DFT results

Zr2MgCaN4 in R3m by DFT-r2SCAN → static permittivity 38.4
HgLi2OCl2 in Cmc2_1 by r2SCAN+rVV10 → static permittivity 7.0
NaOCN (sodium cyanate) in R3m by DFT-HSE06 → static permittivity 4.5
Cu2ZnGeS4 (copper zinc germanium sulfide) in Pc by r2SCAN+rVV10 → static permittivity 9.7